DFT results

1. PtNi6Zn2 (space group C2/m), (100) surface, 7.6 Å film: HISS computed band gap 0.00 eV
2. LiCu₃ (space group Pm-3m, no. 221): WC computed band gap 0.00 eV
3. Y₃Au₂Zn (space group P4/mmm, no. 123): DFT-HSE06 computed band gap 0.00 eV
4. Zr₃TiTa₆Si₈ (space group P1, no. 1): HSE12s computed band gap 0.00 eV
5. TiRh₄Al₅ (space group P4/mmm, no. 123): HISS computed band gap 0.00 eV
6. Sc₃RuAg₂, (110) film, about 9 Å thick (on the ordered crystal's own axes), with Mg for the outermost Ag: DFT-HSE06 computed band gap 0.00 eV
7. Zn₃Cd₃S₂SeTe₃ (space group Cm, no. 8): revPBE0 computed band gap 2.28 eV
8. LaCrS₃ (space group Pnma, no. 62), (010)-oriented surface, 3.8 Å film: DFT-r2SCAN computed band gap 0.41 eV
9. Pd₃Se₄ (space group C2/m, no. 12), (001)-oriented surface, 11.1 Å film: r2SCAN+D3(BJ) computed band gap 0.00 eV
10. KAuI₄ (space group P2₁/c, no. 14), (001)-oriented surface, 20.3 Å film: vdW-DF-cx computed band gap 0.43 eV
11. Sc₂Mn₂Ga₂C (space group C2/m, no. 12), (010)-oriented surface, 4.9 Å film: DFT-HSE06 computed band gap 0.00 eV
12. CdHfF₆ (space group Fm-3m, no. 225): DFT-HSE06 computed band gap 8.01 eV